C11b Cr2Al (#139), zirconium-on-chromium substitution, sublattice concentration 1/18 by LAK (remark: doubtful: it includes the strain energy of another functional's geometry) → ΔE_sub 1.15 eV
intermetallic Ti2NbZn3 (#123), tantalum-on-titanium substitution, sublattice concentration 1/8 by DFT-LDA (remark: doubtful: it includes the strain energy of another functional's geometry) → ΔE_sub 0.41 eV
intermetallic TiNbMo (#156), tungsten-on-molybdenum substitution, sublattice concentration 1/9 by r²SCAN+rVV10 → ΔE_sub 0.20 eV
TiAl3-type VPt3, zirconium-on-platinum substitution (site 2 of 2), sublattice concentration 1/27 by GGA-PBEsol → ΔE_sub -1.13 eV
PbTe (Cmcm), Bi substituting for Te, 1 in 16 by optB88-vdW (remark: doubtful: it includes the strain energy of another functional's geometry) → ΔE_sub 1.30 eV
B2 CoAl (Pm-3m), Ge substituting for Co, 1 in 16 by r²SCAN → ΔE_sub 2.48 eV
pyrochlore-type In2Si2O7, platinum-on-indium substitution, sublattice concentration 1/8 by r²SCAN+D3(BJ)-ATM → ΔE_sub 4.68 eV
BiSbAs2 (R3m), Ge substituting for Sb, 1 in 7 by rVV10 → ΔE_sub 0.09 eV